First-principles data

Formula; System; Functional; Remark; Result
H/Si(001)-(2×1), H-covered everywhere but the reaction site; "reaction AsH2* + H* → AsH* + H2(g) (elimination from an adsorbed fragment; the group's H leaves with the other site's H) at neighbouring atoms of two dimers in one row (Si-AsH2 and Si-H), 2.36 nm² surface cell"; r2SCAN+rVV10; "not checked against measurements; a spin crossing wasn't calculated; its electronic state is in doubt; the path's product lies well above the lowest; the saddle may be that of another motion"; reverse activation barrier measured from the adsorbed final state 0.04 eV
α-quartz SiO2(0001) with 9.7 Q2 silanols (OH groups) per nm²; etch step (*O)2Si(OH)2 + HI(g) → (*O)2SiI(OH) + H2O(g) (HI replacing OH), 1.44 nm² surface cell; RPBE//r2SCAN+rVV10; "r2SCAN+rVV10 missed its lab check on barriers; a higher saddle may lie on the way; the saddle covers only a later part of the step; the saddle covers only part of the step"; reverse reaction barrier with the products still adsorbed 0.93 eV
Ge(100)(2×1) with two F atoms per dimer (one on each Ge); "etch step (*Ge)GeF3 + HF(g) → *GeH + GeF4(g) (HF breaking the last Ge-Ge back bond; once the site has reacted with 2 F2), 1.28 nm² surface cell"; RPBE//r2SCAN+rVV10; "r2SCAN+rVV10 missed its lab check on barriers; a higher saddle may lie on the way; may include the relief of strain in an etched pit; the by-product is still bonded"; E(TS) − E(adsorbed products) 1.18 eV
O3≡Si• dangling bond near the SiO2/Si0.75Ge0.25(001) interface, with the Si0.75Ge0.25 pseudomorphically strained to Si; 3.6 Å into the amorphous SiO2 from interface 2, total charge 0, reaction: Si• + H2 → Si-H + H; r2SCAN; "one path at one site in one model; the products have a lower arrangement; the same calculation in HSE06 missed its lab check"; "reverse barrier 0.07 eV; reaction energy 0.39 eV"
unsaturated bond on a C atom bonded to three Si atoms, close to the interface of Al2O3 on 4H-SiC(0001); 0.9 Å into the 4H-SiC from interface 2, the C face, (000-1), of 4H-SiC against Al2O3, total charge 0, reaction: C• + H2 → C-H + H; HISS; "one path at one site in one model; the released atom ends up bonded, not free; the products have a lower arrangement; the same calculation in HSE06 missed its lab check"; "reverse barrier 0.35 eV; reaction energy -0.25 eV"
hydrogen-terminated GaN(0001) surface; reaction GaCH3(g) + H* → GaH(CH3)* (insertion in a surface bond) at a surface Ga atom, H adatoms at 0.75 per surface atom, 1.05 nm² cell; RPBE//r2SCAN+rVV10; "not checked against measurements; other bonds change too"; reverse barrier 0.98 eV
host O atom near the interface of a-HfO2 on a-InGa3Zn2O8; 1.4 Å into the amorphous InGa3Zn2O8 from interface 1, total charge +1, reaction: O-H → H on another O, sought towards the channel's middle; r2SCAN; "one path at one site in one model; an end point may not be fully relaxed; the products have a lower arrangement; not checked against measurements"; "reverse barrier 0.19 eV; reaction energy -0.15 eV"
near-interface Ga dangling bond backed by three N, Si3N4 on the polar faces of Al0.25Ga0.75N; 0.6 Å into the Al0.25Ga0.75N from interface 1, the metal face, (0001), of Al0.25Ga0.75N against Si3N4, total charge 0, reaction: Ga• + H2O → Ga-OH + H; r2SCAN+rVV10; "one path at one site in one model; the bonds that change differ from those named; a higher saddle may be missing; the products have a lower arrangement; not checked against measurements"; reverse barrier 0.82 eV
otherwise H-terminated Si(110); "reaction Ge2H6(g) → GeH3* + GeH3* (dissociative adsorption; GeH3 goes to the Si atom and GeH3 to the Ge atom) at two bonded surface atoms (bare Si and bare Ge), 1.25 nm² surface cell"; HSE06-D3(BJ)//r2SCAN+rVV10 with a ωB97M-V cluster correction; "r2SCAN+rVV10 missed its lab check on barriers; other bonds change too; the product isn't quite the equation's"; reverse barrier 1.18 eV
missing O atom near the interface of amorphous HfO2 with amorphous In3GaZn2O8; 0.5 Å into the amorphous In3GaZn2O8 from interface 1, total charge +2, reaction: H in the O vacancy + H on a nearby anion → the vacancy + H2; HISS; "one path at one site in one model; not checked against measurements"; reverse barrier 0.18 eV